Q: What does DFT-HSE06 give for the (11-20) surface of CuSiAsS in R3m (9.4 Å film) (remark: doubtful: it includes the strain energy of another functional's geometry)?
A: The E$_{surf}$ is 0.60 J/m2.

Q: What does DFT-r2SCAN give for the (110) surface of Zr5NiZn4 in P4/mmm (9.2 Å film)?
A: The E$_{surf}$ is 1.75 J/m2.